Computed values

formula	symmetry	system	functional	remark	result
Pt16BiSb	C2/m	-	hybrid DFT (HSE06)	-	DOS within ~0.4 eV of EF 0.743 states/eV per atom; ΔE_mix vs. I4/mmm Pt₈Sb and I4/mmm Pt₈Bi 0.992 meV/atom
Ca2Pd6Ga	C2/m	-	DFT (PBEsol)	-	formation enthalpy -0.62 eV/atom
BaMoSbO₆	P312	neutral O interstitial, supercell size: 27 atoms, reference: pure elements	hybrid DFT (HSE06)	doubtful: it includes the strain energy of another functional's geometry	defect formation energy -0.31 eV
Au8Ag3Ga2	Cmmm	-	DFT (PBEsol)	-	volume 18.3 Å³/atom